First-principles data

Compound & Symmetry & Functional & Remark & Result \\
\hline
Zr2Ni2AlSb & I-42d & GAM & doubtful & direction-averaged hole mass m$_h$ (harmonic mean) 0.877 m_e \\
ordered Mg$_{0.5}$Cd$_{0.5}$SiSb$_{1.5}$P$_{0.5}$ & P1 & DFT (PBEsol) & - & direction-averaged hole mass m$_h$ (harmonic mean) 0.176 m_e; polycrystalline shear modulus in the Voigt-Reuss-Hill approximation 23.82 GPa; isotropic Young's modulus in the Voigt–Reuss–Hill (VRH) scheme 62.32 GPa; Γ-point frequency of the computational cell's topmost phonon branch 432.3 1/cm; excess enthalpy over a mechanical mixture of I$\bar{4}$ MgCdSi$_2$P$_4$ and I$\bar{4}$ MgCdSi$_2$Sb$_4$ 18.63 meV/atom; isotropic Poisson ratio (VRH) 0.308 \\
CsKS & P6$_3$/mmc & LMBJ & doubtful & direction-averaged hole mass m$_h$ (harmonic mean) 1.642 m_e \\
Ca2MgSe3 & P-3m1 & DFT (PBEsol) & - & direction-averaged hole mass m$_h$ (harmonic mean) 0.391 m_e; polycrystalline shear modulus in the Voigt-Reuss-Hill approximation 35.05 GPa; isotropic Young's modulus in the Voigt–Reuss–Hill (VRH) scheme 86.94 GPa; elastic constant C$_{11}$ 99.31 GPa; elastic constant C$_{12}$ 32.31 GPa \\
GaAl$_6$Sb$_3$As$_4$ & R3m & DFT (r2SCAN) & - & direction-averaged hole mass m$_h$ (harmonic mean) 0.268 m_e \\
PbRbSbCl$_6$ & P312 & DFT (PBEsol) & - & direction-averaged hole mass m$_h$ (harmonic mean) 3.270 m_e; polycrystalline shear modulus in the Voigt-Reuss-Hill approximation 3.89 GPa; isotropic Young's modulus in the Voigt–Reuss–Hill (VRH) scheme 10.51 GPa; elastic constant C$_{11}$ 23.28 GPa; elastic constant C$_{12}$ 16.24 GPa \\
Li$_2$TeI$_3$Br$_3$ & Cm & r2SCAN+D3(BJ) & - & direction-averaged hole mass m$_h$ (harmonic mean) 0.993 m_e; Γ-point frequency of the computational cell's topmost phonon branch 265.6 1/cm; excess enthalpy over a mechanical mixture of P$\bar{3}$1m Li$_2$TeI$_6$ and P$\bar{3}$1m Li$_2$TeBr$_6$ 8.261 meV/atom \\
AlAuHf & F$\bar{4}$3m & WC & doubtful & direction-averaged hole mass m$_h$ (harmonic mean) 1.094 m_e \\